tetragonal CaAl₂S₄ (P4̄2m, no. 111) by HSE12 => mean electron effective mass 0.33 electron masses
Ca2BiSbO6 (R-3) by GGA-PBEsol => mean electron effective mass 0.61 electron masses
monoclinic Li₂MgGeSe₂S₂ (C2, no. 5) by WC (remark: doubtful) => mean electron effective mass 0.73 electron masses
Cd2Sb2O7 (C2/m) by GGA-PBEsol => mean electron effective mass 0.25 electron masses
monoclinic In₂ZrF₆ (C2/m, no. 12) by AM05 (remark: doubtful) => mean electron effective mass 0.88 electron masses
monoclinic LaGaSeS (Pm, no. 6) by TM => mean electron effective mass 0.45 electron masses
trigonal CsCdGaCl₆ (P312, no. 149) by r2SCAN+SOC => mean electron effective mass 0.80 electron masses
trigonal Na₂ThAs₂ (P3̄m1, no. 164) by mTASK => mean electron effective mass 0.79 electron masses
monoclinic Al₂InB₂As₅ (Cm, no. 8) by DFT-LDA (remark: doubtful: the gap is so narrow that the bands may be inverted) => mean electron effective mass 0.29 electron masses
monoclinic In₃Ga₃Sb₂As₂P₂ (Cm, no. 8) by HSE => mean electron effective mass 0.06 electron masses
tetragonal Rb₄TeSe (P4/mmm, no. 123) by DFT-LDA => mean electron effective mass 0.29 electron masses
rhombohedral Ba₃Bi₂O₈ (R3̄m, no. 166) by AK13 => mean electron effective mass 0.55 electron masses
AgBO2 (I-42d) by SCAN+rVV10 => mean electron effective mass 0.48 electron masses
rhombohedral CaZnSe₂ (R3̄m, no. 166) by r²SCAN => mean electron effective mass 0.35 electron masses
monoclinic CuCdInS₃ (Cm, no. 8) by r²SCAN (remark: doubtful: the gap is so narrow that the bands may be inverted) => mean electron effective mass 0.08 electron masses
BaSrCdMoO6 (F-43m) by r²SCAN => mean electron effective mass 2.00 electron masses
tetragonal Rb₂ZnCl₄ (I4/mmm, no. 139) by vdW-DF-cx => mean electron effective mass 0.52 electron masses
trigonal PbCdSSe (P3m1, no. 156) by optB86b-vdW (remark: doubtful) => mean electron effective mass 0.21 electron masses
NaLiCu2Br4 (I222) by GGA-PBEsol (remark: doubtful: it relaxed to a cell whose proportions differ from the given one's by over 8%) => mean electron effective mass 0.59 electron masses
monoclinic KGaGeSe₂S₂ (C2, no. 5) by r2SCAN+D3(BJ) (remark: doubtful) => mean electron effective mass 1.11 electron masses
tetragonal KAcSnPbSe₄ (I4̄m2, no. 119) by r²SCAN => mean electron effective mass 0.15 electron masses
trigonal Zn₄SSe₂Te (P3m1, no. 156) by r²SCAN => mean electron effective mass 0.15 electron masses
AlAsSiSe (P3m1) by TASK (remark: doubtful) => mean electron effective mass 0.62 electron masses
monoclinic Ba₂V₂O₇ (C2/m, no. 12) by r2SCAN-L (remark: doubtful) => mean electron effective mass 2.71 electron masses
cubic AgInC₄N₄ (P4̄3m, no. 215) by WC (remark: doubtful) => mean electron effective mass 2.47 electron masses
Ba4Si2Se3S5 (P1) by AM05 => mean electron effective mass 0.65 electron masses
orthorhombic CaMgY₄O₈ (Amm2, no. 38) by GGA-PBEsol => mean electron effective mass 0.89 electron masses
La2Al2Se3S (Pm) by HISS => mean electron effective mass 0.50 electron masses
Ba2ScO3Cl (P4/nmm) by r²SCAN => mean electron effective mass 0.60 electron masses
tetragonal NaLi₂GaI₄ (I4/mmm, no. 139) by HLE16 => mean electron effective mass 0.39 electron masses
Al8P3As4Sb (Pm) by PBEsol+D3 => mean electron effective mass 0.29 electron masses
monoclinic GeSbF₅ (C2/c, no. 15) by DFT-LDA => mean electron effective mass 0.56 electron masses